First-principles data

Formula & System & Functional & Remark & Result \\
\hline
amorphous In-Ga-Zn oxide (In:Ga:Zn = 3:1:2) & In atom (bonded to 4 O and 1 H; to 5 O without the defect; 2.17 Å from the defect) at an O vacancy holding two H (charge +2; as one H on metal and a hydroxyl; the missing O was bonded to 2 In and 1 Ga; nearest metals Ga at 1.8 Å, In at 2.2 Å, In at 2.4 Å, Ga at 3.4 Å and Zn at 3.5 Å) & r2SCAN & not checked against measurements; a learned potential made the glass; without the cell's charged background, about 0.2 eV higher per unit of positive charge; with the core hole its sign may differ & initial-state In 1s core-level binding energy shift relative to the In average in the defect-free film 0.97 eV; initial-state In 1s core-level shift (CLS) from the same atom's binding energy in the pristine structure 0.60 eV \\
glassy InGaZnO$_{4}$ & O atom (bonded to 2 Ga and 2 Zn; 3.17 Å from the defect) at an O vacancy holding one H (charge -1; as H on metal; the missing O was bonded to 1 In and 3 Ga; nearest metals Ga at 2.0 Å, Ga at 2.2 Å, Ga at 2.5 Å, In at 2.5 Å and In at 2.9 Å) & LAK on r2SCAN geometries & such values missed their lab check; a learned potential made the glass; metals trap two of the electrons, and in HSE06 such forms are almost never as stable as charge +1 & C_Q (e²qQ/h) of ¹⁷O -4.00 MHz \\
the aqueous cleavage of the Si-O bond of Si(OH)3-OSiH3 (a cluster model of SiO2) by HF2⁻ & 3 further explicit waters, etchant at 1 mol/L, associative path & LC-ωPBE-D3(BJ)/SMD//B3LYP-D4 & this method missed its lab check & G$_{rel}$ of the reactant complex (RC) at 25 °C, with the infinitely separated reactants set to zero 19.6 kJ mol⁻¹; Gibbs energy of activation for TS1 measured from the separated reactants (Si-F formation and H transfer, 25 °C) 51.4 kJ mol⁻¹; Gibbs free energy of the intermediate (adduct) relative to the separated reactants at 25 °C 36.8 kJ mol⁻¹; Gibbs energy of the Si–O cleavage/H-transfer transition state TS2 at 25 °C relative to the reactants at infinite separation 48.2 kJ mol⁻¹; G(product complex) − G(separated reactants) at 25 °C 12.2 kJ mol⁻¹ \\
Br-covered NiAl(110) (1.1 Br/nm² on the terrace) & etch step *NiBr + *Br → NiBr2(g) (the Ni is an adatom, and takes Br from the terrace), simulation cell with a 0.92 nm² cross-section parallel to the surface & r2SCAN+rVV10 & - & r(Ni-Br) at the TS, bond formed 2.80 Å; Al-Br separation at the saddle point (bond broken in the reaction) 2.62 Å; r‡(Ni-Br), shorter of two cleaved bonds 2.77 Å; Ni-Br interatomic distance at the saddle point, longer of two bonds the reaction breaks 4.05 Å; lower bound on the imaginary frequency of the first-order saddle point 60 1/cm \\